DFT results

CO2 adsorbed on Ru/Si-terminated CsCl-type RuSi(110) precovered with 6.2 CO per nm² (0.97 nm² cell) was studied in rev-vdW-DF2, where its q_ads (Bader) equals -0.01 e, its change in work function due to adsorption equals -0.02 eV and its maximum harmonic vibrational wavenumber of the adsorbate equals 2347 cm⁻¹. A C atom (bonded to 2 H, C and Ga; one of 2 alike) of intact adsorbed GaEt3 on pristine AlN(10-10) (at a coverage of 1.08/nm²) was studied in PBEsol ΔSCF on r2SCAN+rVV10 geometries (remark: its lab check passed, but had no case like this; at best metastable, as a reacted form is lower), where its binding energy Eb of the carbon 1s level with respect to the vacuum level of the surface without adsorbates (calibrated to one measured line) equals 288.93 eV. Within PBEsol on HSE06 geometries, the V_Mg–Ti_Mg pair in B1 magnesium monoxide (charge -2, spin 1, about C2v symmetry, nucleus: O with 6 Mg at 2.07 to 2.18 Å, 4.7 Å from the atom with the most spin, mean of 4 alike) is found to have an isotropic hyperfine parameter a for ¹⁷O of -1.50 MHz, a ¹⁷O anisotropic HFCC A_aniso (A∥ = A_iso + 2A_aniso) of -0.13 MHz, an oxygen-17 quadrupole coupling constant (QCC) of 0.25 MHz and a site spin magnetisation (Voronoi-cell integration) of 0.001 electrons. In2O3:S (Ia-3, 4.17% of O sites, [S] = 1.9×10²¹ cm⁻³) (periodically repeated neutral dopants, lattice constants fixed at the undoped r2SCAN values, no SOC) was studied in TASK on r2SCAN geometries (remark: the same calculation in HSE06 missed its lab check; other states lie between the host-like edges), where its calculated Δ(EC − EV) on doping for the host-like band edges equals 0.150 eV. Within HSE06 on r2SCAN geometries, an In atom (bonded to 5 O; 3.58 Å from the defect) at an O vacancy holding one H (charge -1; as H on metal; the missing O was bonded to 2 In, 1 Ga and 1 Zn; nearest metals In at 2.1 Å, Zn at 2.1 Å, Ga at 2.3 Å, In at 2.9 Å and Ga at 3.4 Å) in non-crystalline In–Ga–Zn oxide with [In]:[Ga]:[Zn] = 2:3:1 (remark: such values missed their lab check, which had only other elements; a learned potential made the glass; it may ionize in a larger cell; metals trap two of the electrons, and in HSE06 such forms are almost never as stable as charge +1) is found to have a QCC C_Q for In-115 of -204 MHz. The reaction O-Ni(acac)* + H2S → O-Ni(SH)* + Hacac (co-reactant's ligand exchange; following O-H* + Ni(acac)2 → O-Ni(acac)* + Hacac; the grafted Ni is bonded to one O and one OH of the surface) on α-cristobalite SiO2(101) with 4.9 single silanols per nm² (1.63 nm² cell) was studied in RPBE//r2SCAN+rVV10 (remark: not checked against measurements), where its binding energy before reaction (negative if bound) equals 0.08 eV, its overall reaction energy, from separated reactants to separated products equals 0.12 eV, its energy of the separated products relative to the separated reactants, at the best site found equals 0.04 eV, its pre-desorption reaction energy, from separated reactants to adsorbed products equals 0.11 eV and its desorption energy of the gas-phase product equals 0.01 eV. Within transition-state theory on r2SCAN+rVV10, the reaction W-O + NH3 → W-NH2 + H-O of one molecule with one W-O bond in a-WO3 (at a typical 1.69 Å W–O bond, attacked W bonded to 6 O, leaving O bonded to 1 W) (remark: not checked against measurements; a learned potential made the glass; other bonds change too; its cells are open ones, with large voids; includes the molecule's move from another atom, where it may react more easily; the attacked bond doesn't fully break; no tunnelling or back reaction) is found to have a log10 prefactor (s⁻¹, incl. ZPE term, 25 °C) of 15.1, a log10 prefactor (s⁻¹, incl. ZPE term, 400 °C) of 13.8 and a log10 prefactor (s⁻¹, incl. ZPE term, 900 °C) of 13.5. An O atom (bonded to 2 Ga and 1 Zn; 2.68 Å from the defect) at an O vacancy (charge 0; the missing O was bonded to 3 Ga; nearest metals Ga at 1.6 Å, Ga at 1.7 Å, Ga at 2.3 Å, Ga at 3.2 Å and Ga at 3.3 Å) in gallium zinc oxide (amorphous, 5 Ga per 1 Zn) was studied in LAK on r2SCAN geometries (remark: such values missed their lab check; a learned potential made the glass; includes a lasting rearrangement of the glass), where its C_Q(¹⁷O) equals 5.80 MHz.